Computed values

vdW-DF2 predicts that Hf3Ti3Mo2Ga4 [No. 12] (remark: doubtful: it includes the strain energy of another functional's geometry) has an excess enthalpy over a mechanical mixture of Cmmm Ti3MoGa2 and Cmmm Hf3MoGa2 of 23.80 meV per atom.